Calculated properties

compound, space group, case, functional, remark, result
Hf2N, P-3m1, "(10-10) surface, 11.1 Å film", TM, -, density of states within about 0.2 eV of the Fermi level 0.936 states/eV per atom
PtPd3P, C2/m, "(100) surface, 10.9 Å film", DFT (PBEsol), -, density of states within about 0.2 eV of the Fermi level 0.543 states/eV per atom
GaYGe (11-20), P3m1, 10.3 Å thin film, DFT (PBEsol), doubtful, density of states within about 0.2 eV of the Fermi level 0.393 states/eV per atom
GaLa3O, P4/mmm, -, HSE06 hybrid DFT, -, density of states within about 0.2 eV of the Fermi level 0.753 states/eV per atom
Ag4NiSc5, P4/mmm, -, SOGGA, -, density of states within about 0.2 eV of the Fermi level 0.846 states/eV per atom
W2NbTa (110), Fm-3m, 9.1 Å thin film, HISS, -, density of states within about 0.2 eV of the Fermi level 0.683 states/eV per atom
HfScN2 (11-20), R-3m, 6.3 Å thin film, r2SCAN meta-GGA, doubtful, density of states within about 0.2 eV of the Fermi level 0.634 states/eV per atom
CoFeTaTi (110), F-43m, 6.3 Å thin film, r2SCAN+rVV10, doubtful, density of states within about 0.2 eV of the Fermi level 0.730 states/eV per atom; spin polarisation near the Fermi level -11.87 %; largest spin moment on one atom 1.657 μB
AgSc3Mg4 (110), P4/mmm, 9.8 Å thin film, r2SCAN+SOC, -, density of states within about 0.2 eV of the Fermi level 0.963 states/eV per atom
Ni3CaSr, P3m1, -, HSE06 hybrid DFT, -, density of states within about 0.2 eV of the Fermi level 0.369 states/eV per atom
Cr4Mo (100), I4/m, 16.1 Å thin film, DFT (PBEsol), -, density of states within about 0.2 eV of the Fermi level 0.888 states/eV per atom
VMnRuCo, F-43m, "(110) surface, 4.1 Å film", DFT (PBEsol), doubtful, density of states within about 0.2 eV of the Fermi level 1.173 states/eV per atom; spin polarisation near the Fermi level 7.72 %; largest spin moment on one atom 3.377 μB